First-principles data

| formula | space group | case | measured | functional | E_form [eV atom⁻¹] |
|---|---|---|---|---|---|
| 2H-tantalum diselenide | P63/mmc, #194 | - | - | optB86b-vdW | -0.82 |
| CaHg2CdF6 | P4/nmm, #129 | - | - | GGA-PBEsol | -2.28 |
| Cd3MnSe4 | P-43m, #215 | - | - | r2SCAN+rVV10 | -0.77 |
| Th(SO4)2 | I-4m2 | - | Th(SO4)2 (phase not stated): formation enthalpy -632 kcal/mol (298 K) | r2SCAN+rVV10 | -2.26 |
| Sc3Zr2Ru2Al3 | I4/mmm, #139 | - | - | r²SCAN | -0.51 |
| MnO(OH)2 | Cc | - | - | r2SCAN+U | -1.39 |
| ruthenium diphosphide | Cmc21, #36 | - | - | GGA-PBE | -0.30 |
| Sb2O3 | C2 | no spin | Sb4O6 (senarmontite, Fd-3m): formation enthalpy -344.3 kcal/mol (298 K) | r2SCAN+rVV10 | -1.34 |
| CsNiMnF6 | Imma, #74 | - | - | r²SCAN | -2.76 |
| Cu4TiS4 | I-42m, #121 | - | - | HSEsol | -0.78 |
| YMg2Rh3 | P-3m1, #164 | - | - | r²SCAN | -0.63 |
| PaSiO4 | I41/amd, #141 | - | - | r²SCAN | -3.41 |
| Ti4VW4 | I4/mmm, #139 | - | - | r²SCAN | 0.03 |
| Cs2KP | F-43m, #216 | - | - | r2SCAN+rVV10 | -0.33 |
| Y2Co15Cu2 | C2 | - | - | r²SCAN | -0.06 |
| Ca3PN | Pnma, #62 | - | - | GGA-PBE | -1.06 |
| Cs4Fe2O5 | P321, #150 | - | - | r2SCAN+rVV10 | -1.67 |
| CoMnO3 | C2/m, #12 | - | - | PBE+U | -1.52 |
| Hf3GeO8 | Pca21, #29 | - | - | HSE06 | -3.12 |
| SrNbO3 | Pnma, #62 | - | - | r²SCAN | -3.10 |
| LiCu2SbS4 | I-42m, #121 | - | - | HSE06 | -0.54 |
| Co3Ni | Pnma | - | - | r²SCAN | 0.02 |
| Sr2Ag3Si5 | P-4m2, #115 | - | - | GGA-PBE | -0.23 |
| BaPt | P63/mmc, #194 | no spin | - | r2SCAN+rVV10 | -0.85 |